DFT results

| Formula | Symmetry | Theory | Cell volume per atom [Å^3/atom] |
|---|---|---|---|
| spinel CdY<sub>2</sub>Se<sub>4</sub> | Fd-3m | PBEsol | 28.0 |